Within r2SCAN, a Zn atom (bonded to 5 O; 3.40 Å from the defect) at interstitial H (charge -1; as H on metal; nearest metals Ga at 1.6 Å, Zn at 1.8 Å, Ga at 2.9 Å, In at 3.0 Å and Ga at 3.2 Å) in amorphous InGaZnO4 (remark: not checked against measurements; a learned potential made the glass; usually not the lowest form at this charge; without the cell's charged background, about 0.2 eV higher per unit of positive charge; with the core hole its sign may differ) is found to have an initial-state Zn 1s binding-energy shift (relative to its element's mean in the defect-free film) of -0.04 eV and an initial-state Zn 1s binding-energy shift (relative to the same atom without the defect) of -0.08 eV.